Calculations on Au4 Mg4 Sc3 [Immm] with r2SCAN meta-GGA yield a Fermi-level DOS including spin-orbit effects of 0.46 per eV per atom. Calculations on Ba2 Cu1 S5 Ta1 [Cmc2_1] with r2SCAN meta-GGA yield a Fermi-level DOS including spin-orbit effects of 0.10 per eV per atom. Calculations on NiZrSnSe3 [Cmcm] with r²SCAN+rVV10 yield a Fermi-level DOS including spin-orbit effects of 0.11 per eV per atom. With r2SCAN meta-GGA, we obtain for Hf1 Mn5 V4 [P4/mmm] a Fermi-level DOS including spin-orbit effects of 0.64 per eV per atom and an E_coh (SOC) of 4.26 eV per atom. With r2SCAN meta-GGA, we obtain for Y5PtZn4 [P4/mmm] a Fermi-level DOS including spin-orbit effects of 0.75 per eV per atom and an E_coh (SOC) of 3.71 eV per atom. Calculations on Fe4 Ga1 Hf1 [F-43m] with r2SCAN meta-GGA yield a Fermi-level DOS including spin-orbit effects of 0.83 per eV per atom. With r2SCAN meta-GGA, we obtain for PdPt5Cu6 [P2/m] a Fermi-level DOS including spin-orbit effects of 0.72 per eV per atom. With r²SCAN+rVV10, we obtain for Ba3 Cu2 Sb4 Zn2 [P-3m1] a Fermi-level DOS including spin-orbit effects of 0.02 per eV per atom. With r2SCAN meta-GGA, we obtain for Ag2 Hf1 [I4/mmm] a Fermi-level DOS including spin-orbit effects of 0.30 per eV per atom. Calculations on Mg3 Pd2 Pt1 Sc3 [P-62m] with r2SCAN meta-GGA yield a Fermi-level DOS including spin-orbit effects of 0.72 per eV per atom. With r2SCAN meta-GGA, we obtain for H3 Ru1 Th1 [Cmcm] a Fermi-level DOS including spin-orbit effects of 0.14 per eV per atom. Calculations on Ag3 B5 Pt9 [P-62m] with r2SCAN meta-GGA yield a Fermi-level DOS including spin-orbit effects of 0.23 per eV per atom. Calculations on Au3 In8 Sr3 [Immm] with r2SCAN meta-GGA yield a Fermi-level DOS including spin-orbit effects of 0.36 per eV per atom. With r2SCAN meta-GGA, we obtain for AuSbAs2 [C2/m] a Fermi-level DOS including spin-orbit effects of 0.28 per eV per atom. Calculations on La1 Pd1 Rh1 Sn1 [P-6m2] with r2SCAN meta-GGA yield a Fermi-level DOS including spin-orbit effects of 0.52 per eV per atom. Calculations on Ti4Ir3Cu [Fmmm] with r2SCAN meta-GGA yield a Fermi-level DOS including spin-orbit effects of 0.70 per eV per atom and an E_coh (SOC) of 5.96 eV per atom.